{"formula": "AlCo", "sg": "P4/mmm", "xc": "LDA", "remark": "doubtful: the cell and its end members may not have kept one structure", "alloy formation energy referenced to the Fm-3m phases of aluminum and cobalt [meV/atom]": -704.9}
{"formula": "intermetallic Al3Co", "sg": "Pm-3m", "xc": "LDA", "remark": "doubtful: it includes the strain energy of another functional's geometry", "alloy formation energy referenced to the Fm-3m phases of aluminum and cobalt [meV/atom]": -243.0}